{"formula": "rhombohedral AuCNbTa", "sg": "R-3m", "case": "(0001) facet", "xc": "r²SCAN", "remark": "on (0001), next to Au", "H2O dissociation barrier starting from the gas-phase molecule at the r2SCAN level [eV]": 1.00, "energy barrier for H2O dissociation from the molecularly adsorbed state (r²SCAN) [eV]": 1.31, "H2O dissociation TS energy (r2SCAN) [eV]": 1.00, "E_FS(H2O dissociation, adjacent fragments, r²SCAN) [eV]": 0.71}
{"formula": "cubic Ni5Zn8", "sg": "I-43m", "case": "(110) facet", "xc": "r²SCAN", "remark": "on (110), next to Ni", "H2O dissociation barrier starting from the gas-phase molecule at the r2SCAN level [eV]": 0.29, "energy barrier for H2O dissociation from the molecularly adsorbed state (r²SCAN) [eV]": 0.74, "H2O dissociation TS energy (r2SCAN) [eV]": 0.29, "E_FS(H2O dissociation, adjacent fragments, r²SCAN) [eV]": -1.03}
{"formula": "trigonal Mg3N4Ti4", "sg": "P-3m1", "case": "(0001) facet", "xc": "r²SCAN", "remark": "on (0001), nearest to Mg", "H2O dissociation barrier starting from the gas-phase molecule at the r2SCAN level [eV]": 0.03, "energy barrier for H2O dissociation from the molecularly adsorbed state (r²SCAN) [eV]": 0.42, "H2O dissociation TS energy (r2SCAN) [eV]": 0.03}
{"formula": "monoclinic IrPRuSi", "sg": "P2_1/c", "case": "(100) facet", "xc": "r²SCAN", "remark": "on (100), O next to Ru, H to P", "H2O dissociation barrier starting from the gas-phase molecule at the r2SCAN level [eV]": 0.58, "energy barrier for H2O dissociation from the molecularly adsorbed state (r²SCAN) [eV]": 0.85, "H2O dissociation TS energy (r2SCAN) [eV]": 0.58}